Within GGA-PBEsol, K2ZrWO6 (P4/mmm) (remark: doubtful) is found to have an electronic DOS in a window of about ±0.4 eV centered on the Fermi energy of 0.084 states/eV per atom.
Within LAK, Mo2As3P (Cm, No. 8) is found to have an electronic DOS in a window of about ±0.4 eV centered on the Fermi energy of 0.276 states/eV per atom.
La2FeCoSi2 (P-4m2, No. 115) was studied in GGA-PBE, where its electronic DOS in a window of about ±0.4 eV centered on the Fermi energy equals 0.660 states/eV per atom.
α-Nb2C (Pnma, No. 62) was studied in optB88-vdW, where its electronic DOS in a window of about ±0.4 eV centered on the Fermi energy equals 0.506 states/eV per atom.
Within GGA-PBEsol, ScBAs2 (Cm) is found to have an electronic DOS in a window of about ±0.4 eV centered on the Fermi energy of 0.260 states/eV per atom.
CoAu (P4/mmm, No. 123) was studied in GGA-PBE, where its electronic DOS in a window of about ±0.4 eV centered on the Fermi energy equals 1.226 states/eV per atom, its spin polarization around the Fermi energy equals -76.26 % and its max. atomic spin moment ms equals 1.716 μB.
Within GGA-PBEsol, NaHg2SI (P4/mmm, No. 123) (remark: doubtful) is found to have an electronic DOS in a window of about ±0.4 eV centered on the Fermi energy of 0.165 states/eV per atom.
A tungsten dopant on a titanium site in Ti2AlN MAX phase (1 out of 16) was studied in RPBE, where its electronic DOS in a window of about ±0.4 eV centered on the Fermi energy equals 0.430 states/eV per atom.
Within r2SCAN meta-GGA, AlGaAs2 (P4/mmm, No. 123) is found to have an electronic DOS in a window of about ±0.4 eV centered on the Fermi energy of 0.415 states/eV per atom.
A neutral nitrogen vacancy (site 4 of 4) in HfZr4CN4 (Cm, No. 8) (30 atoms/cell) was studied in GGA-PBE, where its electronic DOS in a window of about ±0.4 eV centered on the Fermi energy equals 0.318 states/eV per atom.
diamond-cubic Ge (Fd-3m, No. 227) was studied in RPBE, where its electronic DOS in a window of about ±0.4 eV centered on the Fermi energy equals 0.046 states/eV per atom and its highest zone-center phonon frequency of the computed cell equals 286.4 cm⁻¹.
Within r2SCAN meta-GGA, a neutral nitrogen vacancy (site 4 of 4) in Hf2Ti5N7 (P-1, No. 2) (28 atoms/cell) is found to have an electronic DOS in a window of about ±0.4 eV centered on the Fermi energy of 0.411 states/eV per atom.
Within GGA-PBEsol, an antimony dopant on a tellurium site in AgAlTe2 (R-3m, No. 166) (1 out of 14) is found to have an electronic DOS in a window of about ±0.4 eV centered on the Fermi energy of 0.377 states/eV per atom.
Within GGA-PBEsol, a neutral ruthenium vacancy in BaRu2P2 (I4/mmm, No. 139) (25 atoms/cell) is found to have an electronic DOS in a window of about ±0.4 eV centered on the Fermi energy of 0.426 states/eV per atom.
TiNb2MoSi8 (C222, No. 21) was studied in GGA-PBEsol, where its electronic DOS in a window of about ±0.4 eV centered on the Fermi energy equals 0.378 states/eV per atom.
SnGe2Si5C4 (Pm, No. 6) was studied in GGA-PBE, where its electronic DOS in a window of about ±0.4 eV centered on the Fermi energy equals 0.213 states/eV per atom.